First-principles data

orthorhombic Sr3CaBi2 (#72)
functional: HSE06 hybrid DFT
calculated minimum vertical gap between the valence and conduction bands: 0.64 eV

tetragonal RbK3O2 (#115)
functional: r2SCAN meta-GGA
volume: 22.6 A^3/atom

hexagonal Mg5Hg3 (#193)
functional: r2SCAN meta-GGA
formation energy: -0.23 eV atom⁻¹
experiment: formation enthalpy -217 kJ/mol for Mg5Hg3 (298 K, Knudsen effusion mass spectrometry)

monoclinic Sr2OBrCl (#12)
functional: r²SCAN with spin–orbit coupling
r2SCAN+SOC band gap: 4.03 eV

orthorhombic Hf2N2Te (#71)
functional: r2SCAN meta-GGA
formation energy: -1.64 eV atom⁻¹

LiAl5Se8 (P-42m)
functional: r²SCAN+rVV10
conduction-band effective mass parallel to the ab plane: 0.33 mₑ
me* along c: 1.1 mₑ

tetragonal Sc4Ge2C (#139)
functional: r2SCAN meta-GGA
interband ε2 at 3 eV: 11
interband ε2 at 5 eV: 8.4

MgAu5Zn2 (Fmm2)
functional: r2SCAN meta-GGA
L*: 89
a*: 6
b* value: 11
metric chroma C*ab: 12